Calculated properties

According to r2SCAN, a Ga atom (bonded to 4 O; 3.40 Å from the defect) at an O vacancy (charge +2; the missing O was bonded to 1 In, 1 Ga and 2 Zn; nearest metals Ga at 2.2 Å, In at 2.4 Å, Zn at 2.7 Å, Zn at 2.9 Å and Ga at 3.3 Å) in amorphous InGaZnO4 (cooled at 270 K/ps) (remark: not checked against measurements; a learned potential made the glass; without the cell's charged background, about 0.2 eV higher per unit of positive charge; with the core hole its sign may differ) has an initial-state Ga 1s binding-energy shift (relative to its element's mean in the defect-free film) of 0.15 eV and an initial-state Ga 1s binding-energy shift (relative to the same atom without the defect) of 0.15 eV.